Calculated properties

Within r²SCAN+U, HfTaVO6 (P42nm, no. 102) is found to have a nearest neighbours (Ta–O) of 1.98 Å, a nearest neighbours (V–O) of 2.02 Å and a nearest neighbours (Hf–O) of 2.06 Å.

Within DFT (r2SCAN), TbPt2Si2 (I4/mmm) is found to have a plasma frequency of 5.29 eV, a rms Fermi velocity of 5.96 ×10⁵ m/s, a resistivity times mean free path of 11.1 ×10⁻¹⁶ Ω m², a lowest plasma frequency of 4.86 eV, a highest plasma frequency of 6.05 eV and a resistivity times mean free path along best axis of 9.07 ×10⁻¹⁶ Ω m².

Measurements on Gd (P63/mmc) find a saturation magnetisation of 2.589 T (0 K). hcp Gd was studied in DFT (r2SCAN), where its magnetisation equals 2.73 T and its spin polarisation at Fermi level equals 22 %.

Within r²SCAN+rVV10 shifted to the HSE06 gap, RbAgAuCl6 (P1, no. 1) is found to have a refractive index at 589 nm (at 49° from b) of 1.83, a refractive index at 589 nm (at 41° from a) of 2.78 and a refractive index at 589 nm (at 28° from c) of 2.86.

SrFe2C2 (I4/mmm, no. 139) was studied in DFT (r2SCAN), where its interband ε2 (3 eV) equals 6.5 and its interband ε2 (5 eV) equals 8.2.

Within r²SCAN+U, Zn3Mn3O8 (C2/m, no. 12) is found to have an other spins edge below the valence band top of 1.35 eV and an other spins edge above the conduction band bottom of 1.24 eV.

LaFeGa3 (Pm-3m) was studied in DFT (r2SCAN) (remark: metallic, and in good metals electrons carry most of the heat), where its bulk over shear modulus equals 1.61, its longitudinal sound speed equals 4.56 km/s, its transverse sound speed equals 2.66 km/s, its mean sound speed equals 2.95 km/s, its Debye temperature equals 325 K and its minimum lattice thermal conductivity equals 0.75 W/(m K).

KRuCl6 (R-3, no. 148) was studied in r²SCAN+rVV10, where its electron mass (in the ab plane) equals 6.5 m_e and its electron mass (along c) equals 6.5 m_e.